First-principles data

Crystal; Symmetry; Functional; Result; measured
Ce₅Ru₃Al₂; No. 199; r²SCAN; "density 7.77 g/cm³; energy above competing phases 37 meV/atom; cohesive energy 5.08 eV/atom"; -
orthorhombic calcium zirconate; No. 62; DD-r2SCANH with spin-orbit coupling; calculated band gap 6.64 eV; -
TlIn₂Cl₃; No. 12; vdW-DF-cx; volume 28.5 Å³ per atom; -
NaBa₃Cl₇; No. 173; r2SCAN+rVV10; volume 29.7 Å³ per atom; -
anatase titanium dioxide; -; r²SCAN; "density 3.88 g/cm³; cohesive energy 6.78 eV/atom"; density = 3.9 g/cm³ (anatase, specific gravity), cohesive energy = 6.5625 eV per atom (anatase, 0 K)
Lu₂CBr₂; No. 164; r²SCAN; electron effective mass 0.46 electron masses; -
Cs2PtP2; I4/mmm; HSE; calculated band gap 0.95 eV; -
BaSiN2; C2/c; r2SCAN, of the electrons alone, at long wavelengths; "refractive index 2.118; birefringence 0.067"; -
SeOCl₂; No. 62; r2SCAN+D4; "field gradient Vzz at Cl 28.93 10²¹ V/m²; asymmetry η of the gradient at Cl 0.09; quadrupole resonance frequency of ³⁵Cl 28.61 MHz; quadrupole coupling of ³⁵Cl 57.14 MHz"; -
WRePt; No. 40; r²SCAN; "density 20.63 g/cm³; energy above competing phases 130 meV/atom; cohesive energy 7.17 eV/atom; states at Fermi level 0.69 per eV per atom"; -
Pd₂AgAuH₂; No. 65; anisotropic Eliashberg theory in PBEsol; superconducting temperature by anisotropic Eliashberg theory 5.5 K; -
Os3Ge7; Im-3m; r²SCAN; volume 16.6 Å³ per atom; -
LiNi₂CrO₄; No. 139; r2SCAN+U; magnetic moment 0.00 μB per atom; -
PdZrCl6; P-1; HSE06+D3; formation energy -1.45 eV per atom; -
alpha-Bi₂O₂(SeO₃); -; HSE; "electronic permittivity 4.26; lowest optical vibration at Γ 12 cm⁻¹; highest vibration at Γ, with the longitudinal shift 852 cm⁻¹"; -
NiSiP4; P2/m; r²SCAN; "density 3.88 g/cm³; cohesive energy 4.06 eV/atom; states at Fermi level 0.236 per eV per atom"; -